Computed values

[optB86b-vdW] InSbTe4 (C2/m): theoretical density = 6.67 g cm⁻³, energy above the lowest-energy combination of other phases = 58 meV/atom, DOS at EF = 0.63 per eV per atom